Relaxed structures from a DFT study of In on Ge's site at the 90° Shockley partial in Ge (Fd-3m)

They can include metastable forms and reference structures, such as a clean host or a free molecule. Learned potentials proposed many of the starting structures, and made any amorphous part.

The defect in the dipole's cell (Ge575In, charge -1), relaxed in r2SCAN:
576
Lattice="19.6782 -19.7375 0.0104 21.9969 19.7375 -0.0297 0 0 16.0607" pbc="T T T"
Ge 20.507 -16.853 0.015
Ge 22.788 -16.015 0.012
Ge 15.738 -13.564 0.01
Ge 22.696 -13.557 0.008
Ge 18.054 -12.734 0.013
Ge 24.974 -12.691 0.006
Ge 11.006 -10.299 0.013
Ge 18.023 -10.267 0.009
Ge 24.948 -10.249 0.002
Ge 20.345 -9.448 0.007
Ge 20.376 -6.985 0.007
Ge 27.27 -6.993 -0.006
Ge 15.73 -6.159 0.001
Ge 22.701 -6.161 0.002
Ge 29.576 -6.192 0.016
Ge 8.611 -6.14 0.01
Ge 8.527 -3.665 -0.002
Ge 15.832 -3.69 0.002
Ge 22.807 -3.699 0.002
Ge 29.61 -3.747 0.025
Ge 3.827 -2.873 0.021
Ge 18.204 -2.879 0.001
Ge 25.139 -2.874 -0.008
Ge 18.518 -0.427 0.009
Ge 1.128 0.417 0.032
Ge 20.851 0.416 -0.011
Ge 35.562 2.823 0.015
Ge 7.673 2.92 -0.007
Ge 21.136 2.87 0.007
Ge 14.355 3.02 0.016
Ge 30.656 3.571 0.049
Ge 23.476 3.7 0.008
Ge 37.853 3.708 0.008
Ge 16.658 3.763 0.002
Ge 30.65 6.083 -0.001
Ge 16.721 6.199 0.005
Ge 23.61 6.162 -0.001
Ge 32.998 6.932 -0.015
Ge 19.027 7.005 -0.002
Ge 25.957 6.97 -0.007
Ge 25.983 9.442 -0.002
Ge 12.16 9.459 -0.015
Ge 19.049 9.453 0.001
Ge 14.459 10.254 0.021
Ge 21.352 10.281 -0.008
Ge 28.308 10.284 0.02
Ge 21.315 12.738 -0.009
Ge 28.283 12.755 0.004
Ge 16.723 13.502 -0.014
Ge 23.62 13.565 -0.011
Ge 23.523 16.026 -0.012
Ge 18.898 16.833 -0.013
Ge 3.493 -0.41 0.082
Ge 7.949 0.452 0.071
Ge 14.434 12.686 0.055
Ge 31.923 -3.001 0.164
Ge 13.922 0.642 0.274
Ge 32.491 -0.668 0.701
Ge 11.602 0.65 1.304
Ge 34.801 -0.639 1.734
Ge 11.04 3.003 1.84
Ge 12.196 -6.084 1.942
Ge 12.231 -3.578 1.874
Ge 24.342 0.408 1.934
Ge 8.717 7.07 1.936
Ge 17.066 -16.852 2.029
Ge 19.354 -16.011 2.029
Ge 19.238 -13.554 2.017
Ge 26.126 -13.524 1.998
Ge 14.505 -12.798 2.017
Ge 21.539 -12.728 2.014
Ge 14.501 -10.3 2.009
Ge 21.505 -10.271 2.011
Ge 28.378 -10.247 1.981
Ge 16.84 -9.463 2.018
Ge 30.691 -9.494 2.001
Ge 9.838 -9.439 2.023
Ge 23.808 -9.436 2.011
Ge 30.685 -7.076 2.008
Ge 16.875 -6.983 2.021
Ge 23.836 -6.984 2.01
Ge 9.842 -6.928 2.012
Ge 19.22 -6.169 2.016
Ge 26.146 -6.166 2.002
Ge 5.03 -3.679 2.038
Ge 19.328 -3.702 2.019
Ge 26.238 -3.712 2.003
Ge 35.226 -3.028 2.014
Ge 21.677 -2.874 2.007
Ge 28.551 -2.908 2.041
Ge 7.354 -2.823 2.043
Ge 14.676 -2.817 1.986
Ge 21.968 -0.419 1.988
Ge 28.811 -0.445 1.954
Ge 17.488 0.423 2.038
Ge 39.375 0.419 1.991
Ge 4.268 2.89 2.013
Ge 17.71 2.88 2.018
Ge 24.659 2.862 1.99
Ge 34.179 3.525 1.998
Ge 27.06 3.641 1.977
Ge 20.029 3.705 2.014
Ge 6.511 3.772 1.978
Ge 13.268 3.899 1.996
Ge 34.16 6.049 1.989
Ge 27.131 6.125 1.993
Ge 20.145 6.162 2.007
Ge 13.298 6.304 2.009
Ge 29.496 6.916 2.028
Ge 15.609 7.033 2.012
Ge 22.466 6.994 2.004
Ge 29.505 9.425 2.013
Ge 15.613 9.459 2.023
Ge 22.499 9.457 2.005
Ge 17.905 10.278 2.008
Ge 24.821 10.279 2.002
Ge 17.867 12.721 2.008
Ge 24.794 12.747 2.001
Ge 20.153 13.554 2.001
Ge 27.111 13.592 2.008
Ge 20.053 16.005 1.994
Ge 22.331 16.847 1.994
Ge 22.021 19.31 2.005
Ge 32.975 -6.291 2.106
Ge 15.174 -0.386 2.084
Ge 4.67 0.438 2.088
Ge 31.71 2.765 2.129
Ge 32.962 -3.871 2.168
Ge 7.084 -0.352 2.196
Ge 31.107 0.353 2.419
Ge 11.737 -0.357 3.607
Ge 35.765 0.35 3.833
Ge 11.128 -2.765 3.909
Ge 38.178 -0.438 3.939
Ge 27.669 0.382 3.936
Ge 9.886 3.856 3.861
Ge 9.873 6.279 3.92
Ge 20.528 -16.847 4.032
Ge 22.802 -16.006 4.032
Ge 15.729 -13.585 4.02
Ge 22.694 -13.556 4.023
Ge 18.049 -12.75 4.022
Ge 24.98 -12.725 4.016
Ge 11.004 -10.308 4.027
Ge 18.022 -10.283 4.02
Ge 24.941 -10.281 4.014
Ge 20.344 -9.459 4.018
Ge 27.233 -9.463 3.997
Ge 13.333 -9.432 4.008
Ge 20.378 -6.997 4.017
Ge 27.236 -7.037 4.008
Ge 13.349 -6.926 3.985
Ge 29.546 -6.306 4.012
Ge 22.697 -6.164 4.015
Ge 8.68 -6.056 4.03
Ge 15.712 -6.131 4.026
Ge 29.571 -3.901 4.025
Ge 36.338 -3.777 4.048
Ge 22.803 -3.707 4.011
Ge 15.787 -3.649 4.033
Ge 8.667 -3.533 4.023
Ge 3.797 -2.879 4.032
Ge 18.182 -2.864 4.028
Ge 25.125 -2.882 4.007
Ge 3.476 -0.417 4.038
Ge 25.352 -0.424 3.982
Ge 1.152 0.428 4.013
Ge 20.873 0.416 4.031
Ge 28.163 2.815 4.034
Ge 35.493 2.824 3.98
Ge 14.286 2.908 3.98
Ge 21.163 2.871 4.012
Ge 7.621 3.019 4.014
Ge 16.596 3.712 4.017
Ge 23.516 3.697 4
Ge 37.817 3.683 3.989
Ge 16.697 6.165 4.019
Ge 23.624 6.165 4.005
Ge 32.998 6.918 4.01
Ge 19.007 6.983 4.012
Ge 25.971 6.976 4
Ge 12.16 7.072 4.014
Ge 19.036 9.434 4.012
Ge 12.154 9.49 4.021
Ge 26.002 9.458 4.003
Ge 14.47 10.236 4.041
Ge 21.339 10.27 4.012
Ge 28.341 10.294 4.012
Ge 21.305 12.728 4.009
Ge 28.335 12.793 4.005
Ge 16.722 13.519 4.027
Ge 23.607 13.554 4.006
Ge 23.503 16.012 4.001
Ge 18.903 16.847 4.001
Ge 18.499 -0.41 4.085
Ge 14.03 0.446 4.062
Ge 30.642 6.078 4.078
Ge 14.454 12.655 4.076
Ge 31.802 -3.008 4.183
Ge 30.612 3.57 4.15
Ge 8.048 0.631 4.3
Ge 31.239 -0.655 4.721
Ge 10.358 0.642 5.341
Ge 28.917 -0.644 5.751
Ge 39.354 0.41 5.945
Ge 10.919 2.983 5.87
Ge 17.035 -16.862 6.027
Ge 19.333 -16.026 6.032
Ge 19.227 -13.566 6.034
Ge 26.124 -13.508 6.038
Ge 14.552 -12.745 6.028
Ge 21.53 -12.74 6.032
Ge 14.525 -10.266 6.014
Ge 21.494 -10.283 6.029
Ge 28.386 -10.257 5.999
Ge 23.797 -9.456 6.021
Ge 30.685 -9.461 6.036
Ge 9.836 -9.447 6.037
Ge 16.859 -9.448 6.025
Ge 16.89 -6.978 6.021
Ge 23.818 -7.008 6.024
Ge 30.68 -7.042 6.044
Ge 9.841 -6.94 6.033
Ge 19.232 -6.167 6.023
Ge 26.123 -6.203 6.016
Ge 12.19 -6.092 6.009
Ge 26.183 -3.767 6.019
Ge 5.012 -3.703 6.026
Ge 19.342 -3.705 6.022
Ge 12.218 -3.589 5.983
Ge 28.487 -3.023 6.007
Ge 21.69 -2.873 6.021
Ge 35.17 -2.923 6.03
Ge 7.316 -2.82 6.019
Ge 34.893 -0.454 5.955
Ge 21.985 -0.421 6.032
Ge 24.32 0.423 6.013
Ge 4.274 2.903 6.03
Ge 17.697 2.873 6.024
Ge 24.633 2.877 6.021
Ge 13.228 3.744 5.998
Ge 20.026 3.697 6.012
Ge 27.011 3.682 6.025
Ge 34.32 3.658 6.025
Ge 6.523 3.796 6.044
Ge 34.229 6.136 6.016
Ge 13.266 6.189 6.006
Ge 20.143 6.159 6.018
Ge 27.112 6.154 6.022
Ge 8.733 7.048 5.955
Ge 15.574 6.988 6.029
Ge 22.468 6.983 6.014
Ge 15.595 9.427 6.047
Ge 22.499 9.446 6.014
Ge 29.495 9.451 6.03
Ge 17.897 10.245 6.021
Ge 24.821 10.264 6.013
Ge 17.87 12.687 6.019
Ge 24.789 12.733 6.009
Ge 20.149 13.555 6.015
Ge 27.104 13.57 6.007
Ge 20.058 16.013 6.012
Ge 22.339 16.852 6.009
Ge 22.04 19.32 5.983
Ge 32.982 -6.277 6.084
Ge 32.957 -3.859 6.136
Ge 14.63 -2.815 6.066
Ge 6.803 -0.382 6.129
Ge 4.501 0.436 6.07
Ge 17.316 0.428 6.093
Ge 31.99 2.799 6.121
Ge 29.469 6.96 6.057
Ge 14.89 -0.347 6.201
Ge 32.613 0.384 6.435
Ge 10.228 -0.388 7.619
Ge 10.85 -2.8 7.915
Ge 27.947 0.344 7.856
Ge 36.042 0.381 7.926
Ge 9.889 3.844 7.912
Ge 20.507 -16.853 8.046
Ge 22.788 -16.015 8.044
Ge 15.738 -13.563 8.043
Ge 22.696 -13.557 8.04
Ge 18.055 -12.735 8.043
Ge 24.974 -12.691 8.037
Ge 11.006 -10.301 8.047
Ge 18.023 -10.268 8.039
Ge 24.948 -10.25 8.033
Ge 13.342 -9.457 8.024
Ge 20.344 -9.448 8.036
Ge 27.249 -9.432 8.007
Ge 13.376 -6.967 8
Ge 20.375 -6.986 8.037
Ge 27.269 -6.994 8.023
Ge 15.73 -6.16 8.031
Ge 22.7 -6.162 8.033
Ge 29.576 -6.193 8.046
Ge 8.611 -6.14 8.038
Ge 36.322 -3.796 8.014
Ge 8.527 -3.665 8.027
Ge 15.832 -3.69 8.031
Ge 22.806 -3.7 8.033
Ge 18.204 -2.88 8.03
Ge 25.137 -2.876 8.025
Ge 18.517 -0.427 8.036
Ge 25.52 -0.432 7.958
Ge 38.343 -0.436 7.987
Ge 20.849 0.416 8.015
Ge 28.21 2.812 7.996
Ge 35.559 2.824 8.025
Ge 7.674 2.92 8.026
Ge 21.136 2.87 8.022
Ge 14.355 3.02 8.046
Ge 23.476 3.701 8.019
Ge 37.85 3.708 8.014
Ge 16.658 3.764 8.032
Ge 16.721 6.199 8.036
Ge 23.61 6.163 8.026
Ge 9.865 6.266 7.965
Ge 32.996 6.929 8.023
Ge 12.164 7.038 8.008
Ge 19.027 7.005 8.028
Ge 25.956 6.97 8.036
Ge 25.983 9.442 8.027
Ge 12.16 9.459 8.016
Ge 19.049 9.452 8.032
Ge 21.352 10.281 8.024
Ge 28.31 10.278 8.031
Ge 21.315 12.738 8.022
Ge 28.284 12.751 8.019
Ge 16.721 13.507 8.016
Ge 23.62 13.565 8.019
Ge 23.523 16.026 8.018
Ge 18.895 16.834 8.016
Ge 29.612 -3.749 8.055
Ge 3.827 -2.873 8.051
Ge 3.493 -0.41 8.113
Ge 1.128 0.417 8.063
Ge 7.95 0.452 8.102
Ge 30.639 3.567 8.051
Ge 30.647 6.079 8.052
Ge 14.46 10.255 8.054
Ge 14.433 12.687 8.088
Ge 31.927 -3.003 8.174
Ge 13.922 0.642 8.304
Ge 32.478 -0.666 8.705
Ge 11.603 0.65 9.334
Ge 34.789 -0.629 9.755
Ge 12.233 -3.575 9.903
Ge 11.042 3.003 9.871
Ge 19.235 -13.556 10.048
Ge 26.125 -13.524 10.029
Ge 14.498 -12.798 10.048
Ge 21.537 -12.73 10.045
Ge 14.502 -10.299 10.041
Ge 21.503 -10.273 10.041
Ge 28.378 -10.246 10.012
Ge 16.839 -9.464 10.048
Ge 30.691 -9.492 10.032
Ge 23.806 -9.438 10.041
Ge 30.684 -7.074 10.039
Ge 23.835 -6.987 10.04
Ge 9.844 -6.925 10.041
Ge 19.219 -6.17 10.046
Ge 26.145 -6.168 10.032
Ge 12.198 -6.079 9.972
Ge 19.325 -3.703 10.049
Ge 26.238 -3.715 10.035
Ge 35.221 -3.018 10.042
Ge 21.673 -2.876 10.037
Ge 14.678 -2.815 10.016
Ge 21.96 -0.421 10.015
Ge 28.81 -0.446 9.997
Ge 24.328 0.405 9.964
Ge 39.366 0.42 10.02
Ge 4.266 2.889 10.045
Ge 17.715 2.88 10.044
Ge 24.629 2.862 10.005
Ge 34.193 3.512 10
Ge 27.012 3.631 10.02
Ge 20.036 3.704 10.039
Ge 6.51 3.772 10.01
Ge 13.271 3.899 10.027
Ge 34.155 6.044 10.028
Ge 27.136 6.12 10.03
Ge 20.146 6.161 10.036
Ge 13.299 6.304 10.04
Ge 15.609 7.034 10.044
Ge 22.467 6.992 10.034
Ge 8.716 7.07 9.967
Ge 29.498 9.446 10.028
Ge 22.501 9.455 10.034
Ge 17.905 10.279 10.039
Ge 24.823 10.279 10.032
Ge 17.866 12.722 10.037
Ge 24.795 12.747 10.03
Ge 20.153 13.555 10.031
Ge 27.114 13.585 10.033
Ge 20.051 16.006 10.023
Ge 22.329 16.848 10.023
Ge 22.015 19.311 10.034
Ge 17.049 -16.852 10.053
Ge 19.342 -16.014 10.055
Ge 9.838 -9.433 10.056
Ge 16.875 -6.983 10.051
Ge 32.972 -6.28 10.134
Ge 5.031 -3.684 10.064
Ge 28.552 -2.908 10.071
Ge 7.354 -2.824 10.073
Ge 15.176 -0.384 10.114
Ge 4.669 0.437 10.119
Ge 17.49 0.423 10.067
Ge 31.769 2.76 10.078
Ge 29.494 6.954 10.07
Ge 15.613 9.461 10.056
Ge 32.954 -3.857 10.196
Ge 7.083 -0.353 10.227
Ge 31.113 0.367 10.42
Ge 11.739 -0.356 11.637
Ge 11.129 -2.764 11.939
Ge 35.754 0.352 11.864
Ge 9.887 3.857 11.891
Ge 24.978 -12.725 12.046
Ge 24.94 -10.281 12.044
Ge 20.34 -9.463 12.049
Ge 27.233 -9.462 12.027
Ge 13.343 -9.412 12.038
Ge 20.372 -7.002 12.048
Ge 27.237 -7.035 12.039
Ge 13.358 -6.912 12.015
Ge 29.546 -6.301 12.043
Ge 22.69 -6.174 12.046
Ge 22.79 -3.72 12.041
Ge 25.107 -2.903 12.036
Ge 25.321 -0.457 12.009
Ge 38.169 -0.438 11.968
Ge 1.148 0.426 12.042
Ge 27.613 0.353 11.962
Ge 35.479 2.824 12.015
Ge 14.291 2.908 12.011
Ge 21.161 2.872 12.043
Ge 7.622 3.019 12.044
Ge 16.603 3.711 12.047
Ge 23.509 3.695 12.032
Ge 37.803 3.679 12.02
Ge 16.699 6.164 12.05
Ge 23.624 6.164 12.035
Ge 9.873 6.279 11.95
Ge 19.009 6.982 12.042
Ge 25.97 6.977 12.031
Ge 32.993 6.955 12.038
Ge 12.16 7.074 12.044
Ge 19.038 9.433 12.041
Ge 26.005 9.458 12.034
Ge 21.342 10.269 12.042
Ge 28.342 10.3 12.043
Ge 21.306 12.726 12.039
Ge 28.335 12.795 12.035
Ge 23.608 13.554 12.036
Ge 23.502 16.012 12.03
Ge 18.9 16.848 12.03
Ge 20.516 -16.848 12.061
Ge 22.793 -16.007 12.062
Ge 15.724 -13.587 12.05
Ge 22.692 -13.556 12.053
Ge 18.044 -12.753 12.053
Ge 11.024 -10.285 12.057
Ge 18.019 -10.286 12.051
Ge 8.682 -6.054 12.061
Ge 15.717 -6.123 12.056
Ge 29.575 -3.896 12.056
Ge 36.335 -3.775 12.074
Ge 15.791 -3.643 12.064
Ge 8.669 -3.533 12.053
Ge 3.798 -2.884 12.061
Ge 18.184 -2.861 12.058
Ge 3.474 -0.42 12.067
Ge 18.5 -0.408 12.115
Ge 14.033 0.446 12.093
Ge 20.872 0.416 12.062
Ge 28.061 2.76 12.057
Ge 30.644 6.167 12.108
Ge 12.154 9.492 12.051
Ge 14.467 10.244 12.072
Ge 14.449 12.665 12.107
Ge 16.72 13.521 12.055
Ge 31.8 -2.986 12.214
In 30.581 3.551 12.223
Ge 8.049 0.63 12.33
Ge 31.247 -0.624 12.747
Ge 10.358 0.642 13.371
Ge 28.914 -0.634 13.766
Ge 10.921 2.983 13.9
Ge 14.527 -10.265 14.042
Ge 28.386 -10.256 14.03
Ge 26.123 -6.202 14.047
Ge 12.192 -6.087 14.039
Ge 26.186 -3.766 14.048
Ge 12.22 -3.585 14.015
Ge 28.489 -3.014 14.036
Ge 7.316 -2.82 14.05
Ge 34.904 -0.467 13.994
Ge 24.313 0.42 14.041
Ge 39.348 0.409 13.975
Ge 13.231 3.743 14.027
Ge 20.033 3.696 14.049
Ge 26.97 3.672 14.043
Ge 27.12 6.149 14.046
Ge 34.223 6.135 14.038
Ge 13.267 6.189 14.036
Ge 20.144 6.158 14.05
Ge 8.732 7.049 13.985
Ge 22.469 6.981 14.045
Ge 22.501 9.444 14.046
Ge 17.897 10.245 14.05
Ge 24.823 10.265 14.043
Ge 17.87 12.688 14.047
Ge 24.789 12.733 14.04
Ge 20.149 13.555 14.044
Ge 27.106 13.566 14.042
Ge 20.058 16.013 14.041
Ge 22.339 16.853 14.039
Ge 22.036 19.32 14.013
Ge 17.02 -16.863 14.063
Ge 19.322 -16.028 14.066
Ge 19.223 -13.567 14.064
Ge 26.124 -13.508 14.068
Ge 14.546 -12.746 14.057
Ge 21.528 -12.741 14.062
Ge 21.492 -10.284 14.06
Ge 23.796 -9.456 14.052
Ge 30.685 -9.459 14.066
Ge 9.836 -9.439 14.065
Ge 16.859 -9.448 14.056
Ge 16.89 -6.977 14.052
Ge 23.817 -7.008 14.054
Ge 30.68 -7.038 14.074
Ge 9.844 -6.935 14.065
Ge 32.979 -6.263 14.118
Ge 19.231 -6.167 14.054
Ge 5.013 -3.706 14.058
Ge 19.34 -3.705 14.054
Ge 21.687 -2.875 14.052
Ge 35.177 -2.93 14.064
Ge 14.632 -2.813 14.097
Ge 21.981 -0.422 14.065
Ge 4.5 0.435 14.098
Ge 17.319 0.429 14.125
Ge 4.272 2.902 14.058
Ge 17.702 2.873 14.058
Ge 24.607 2.878 14.068
Ge 34.335 3.653 14.09
Ge 6.521 3.795 14.072
Ge 15.575 6.989 14.058
Ge 29.466 7.006 14.079
Ge 15.595 9.428 14.075
Ge 29.486 9.48 14.079
Ge 32.953 -3.84 14.172
Ge 6.802 -0.382 14.159
Ge 14.893 -0.345 14.233
Ge 32.057 2.742 14.237
Ge 32.636 0.357 14.502
Ge 10.227 -0.388 15.65
Ge 10.85 -2.8 15.946
Ge 27.95 0.35 15.874
Ge 9.889 3.844 15.94
Ge 27.25 -9.432 16.038
Ge 13.376 -6.967 16.03
Ge 36.328 -3.803 16.046
Ge 25.523 -0.429 15.984
Ge 38.348 -0.438 16.022
Ge 36.047 0.378 15.965
Ge 28.221 2.819 15.998
Ge 9.865 6.265 15.994
Ge 12.164 7.038 16.038
Ge 13.343 -9.456 16.053
